{"formula": "NiRu₃GeSi", "sg": "Pmn2₁", "xc": "DFT-LDA", "remark": "doubtful: it includes the strain energy of another functional's geometry", "Ni₄GeSi–Ru₄GeSi mixing energy (Pmn21 endmembers as reference) [meV atom⁻¹]": 45.51}